When the gas-phase dissociative electron attachment e⁻ + As(iPr)3 → As(iPr)2⁻ + iPr is calculated with r2SCAN-D4//ωB97X-D3(BJ) (remark: not checked against measurements), the 0 K thermochemical limit for the reaction is 1.26 eV.
We ran ωB97X-D3(BJ) on gaseous W(PH2)Cl5 and found that its dipole moment is 2.47 D.
When rutile-structured TiO2 with Pb-for-Ti and F-for-O substitutions (1 and 2, respectively, per 16-f.u. supercell) (lowest arrangement found, stress-free, space group C2, the ideal rutile cell's axes a ≤ b) is calculated with r2SCAN+rVV10 (remark: this method missed its lab check; the rutile cell can't hold a distortion that may lower it; the cell is polar, so this may be a frozen ferroelectric's response; undoped rutile TiO2 comes out much too soft), the ω_soft (E ∥ a) is 66 cm⁻¹, the frequency of the soft mode polarized along b is 66 cm⁻¹, the ω_soft (E ∥ c) is 66 cm⁻¹, the fraction of the a-axis ionic permittivity due to the soft mode is 0.14, the soft-mode dielectric strength normalised to the sum over all polar phonons (E ∥ b) is 0.14 and the fractional soft-mode contribution to ε_ion along c is 0.38.
When an O atom (bonded to 2 In and 2 Ga; 2.83 Å from the defect) at an O vacancy holding one H (charge +1; as H on metal; the missing O was bonded to 1 In and 2 Ga; nearest metals Ga at 1.8 Å, In at 2.2 Å, Ga at 2.5 Å, Ga at 3.4 Å and Ga at 3.8 Å) in amorphous In-Ga-Zn oxide (In:Ga:Zn = 2:3:1) is calculated with LAK on r2SCAN geometries (remark: such values missed their lab check; a learned potential made the glass), the ¹⁷O C_Q is -3.21 MHz.
We ran PBEsol on r2SCAN+rVV10 geometries on a free-standing HfO2 slab (parent phase: polar orthorhombic Pca21, orientation: (100), cation layers: 6) (polar axis c, 1×2 cell, bare, doped with 1 Zr for Hf per 51 Å² cell, dopants in the second cation layer) (remark: the same calculation in r2SCAN+rVV10 missed its lab check) and found that its segregation energy from the film's middle (negative if favorable) is -0.015 eV per Zr.
We ran r2SCAN with half a core hole on an O atom (of a hydroxyl; neighbours Ga at 1.89 Å (which has 4 O), Zn at 2.17 Å (5 O), In at 2.19 Å (5 O); H at 1.012 Å; 1.01 Å from the defect) at interstitial H (charge +1; as a hydroxyl; nearest metals Ga at 2.5 Å, In at 2.6 Å, In at 2.6 Å, Zn at 2.8 Å and In at 2.9 Å) in amorphous InGaZnO_x (In/Ga/Zn molar ratio 2/1/1) (1 eV broadening, energy scale calibrated to ZnO's measured peak) (remark: such values missed their lab check; a learned potential made the glass) and found that its O K-edge absorption threshold (taken at a cross-section of 0.25 Mb) is 533.93 eV, its O K-edge XAS intensity-weighted average energy (IWAE, 528–548 eV) is 540.57 eV, its O K-edge XANES peak energy (peak 1 of 2) is 540.9 eV and its energy of the 2nd of 2 peaks in the O K-edge XANES is 547.0 eV.
We ran rev-vdW-DF2 on the CH2CHCHC adsorbate on a Si/Ti-terminated (131) slab of C54-type TiSi2 (bulk axes a < b < c) and found that its net QTAIM charge on the adsorbate is -1.95 e, its ΔΦ upon adsorption (1 adsorbate per 1.11 nm²) is -0.08 eV and its highest harmonic wavenumber of the adsorbate is 3088 cm⁻¹.
When a surface Si atom (bonded to 4 Ni and Si, and to I of the adsorbate; level with the adsorbate-free surface's top heavy atom) beside intact adsorbed SiI4 on clean (010)-oriented NiSi surface (Pnma convention, b shorter than a and c) (coverage 0.89 per nm²) is calculated with RPBE ΔSCF on r2SCAN+rVV10 geometries (remark: its lab check passed, but had no case like this; the thin slab distorts; the surface is metastable, as it has a lower form; partly dissociated, with a bond stretched by over 18%; at best metastable, as a reacted form is lower), the BE(Si 2p3/2) relative to the Fermi edge with single-line experimental calibration is 99.81 eV and the binding energy offset of the silicon 2p3/2 photoemission peak from the substrate's own peak is 0.14 eV.
When an ordered alloy formed by replacing 1 out of every 16 Mo atoms with Mn in Mo [Im-3m] (neutral Mo15Mn cell of symmetry Pm-3m, in tension along [100], other stresses relaxed) is calculated with RPBE (remark: not checked against measurements; earlier instabilities weren't tested), the ideal tensile strength (first maximum of the true stress) is 24.3 GPa, the engineering strain at the peak of the tensile stress–strain curve is 12.5 % and the relative change in theoretical tensile strength σth vs. the pure host is -11.5 %.
When an N vacancy near the interface of HfO2 on GaN(0001) (3.5 Å into the GaN from interface 2, the N face, (000-1), of GaN against HfO2, at a site bonded to 4 Ga) is calculated with HSE06 hybrid DFT (remark: one site in one model), the spin-only total magnetic moment of the supercell, charge state +3 is 0.00 μB and the shortest distance between Ga atoms on opposite sides of the vacancy, charge state +3 is 3.82 Å.
When the gas-phase oxidative addition IrH(PF3)3 + H2O → IrH2(OH)(PF3)3 is calculated with ωB97X-D3(BJ), the 298 K reaction entropy at 1 bar is -161.9 J/(mol K) and the zero-point energy difference (products minus reactants) is 6.6 kJ mol⁻¹.
We ran r2SCAN meta-GGA on Be_i at the 30° Shockley partial in cubic Si [Fd-3m] (Burgers vector 1/6⟨112⟩, line along ⟨110⟩, glide plane (111), core structure: glide set, with its core atoms paired along the line, one defect per 15.4 Å of line) and found that its nearest-neighbor distance of Be at the dislocation core, charge state 0 is 2.15 Å, its Löwdin Q(Be), core site, charge state 0 is 1.33 e, its distance of the lowest-energy site from the dislocation core centre, charge state 0 is 0.9 Å and its excess Voronoi volume, in the undecorated dislocation core, of the lowest-energy site for defect charge 0 is 1.1 %.
When aqueous [WF(OH)4(H2O)]⁻ (octahedral, triplet) is calculated with ωB97M-V/SMD//B3LYP-D4 with no outer waters, the Wiberg bond order of the W–F bond is 0.43, the min. W–O(hydroxo) Wiberg bond order (WBO) is 0.56, the largest W–hydroxide Wiberg bond order is 0.81 and the Wiberg index of the tungsten–water bond is 0.24.
We ran HSE06 hybrid DFT on In on Ge's site next to interstitial F in diamond-cubic Ge [Fd-3m] (in its lowest form at each charge) (remark: the pair may not be bound; a charge isn't stable at this strain) and found that its ΔEf at +2% biaxial strain in the (001) plane, lowest-energy defect orientation, q = -2, EF = E_VBM is -583 meV.
We ran HSE06 hybrid DFT on a tungsten atom occupying an indium lattice site in monoclinic GaInO4Zn [P2/m] (Ga and Zn ordered in rows, charge +1, spin 1, on the In site with 6 O at a mean 2.19 Å, about C2h symmetry, nucleus: O with 1 Ga at 1.95 Å and 3 In at 2.20 to 2.24 Å, 3.99 Å from the atom with the most spin, mean of 2 alike) (remark: sensitive to the k-mesh) and found that its isotropic hyperfine parameter a for ¹⁷O is -3.84 MHz, its ¹⁷O anisotropic hfi parameter (A∥ − a)/2 is 0.40 MHz, its ¹⁷O quadrupolar coupling constant CQ is -1.66 MHz, its asymmetry of the EFG tensor is 0.10, its net unpaired spin inside the atomic Voronoi polyhedron is 0.009 electrons and its s-orbital spin population in the atom's PAW sphere is 0.001 electrons.
We ran r2SCAN+rVV10 with HSE06 band edges + a hydrogenic model with r2SCAN's band mass on lithium at an interstitial site in triclinic Ge4S3Se [P-1] (an ordered alloy) (remark: a lower state may be missing) and found that its (0/+) thermodynamic transition level above the valence band edge is 1.59 eV and its (0/+) thermodynamic transition level below the conduction band edge is 0.03 eV.